Simulation summary

With r2SCAN, we obtain for GaAlBN<sub>3</sub> (space group Pm) an energy of mixing from AlB2N3 and AlGa2N3 in the P3m1 structure of 99.61 meV/atom.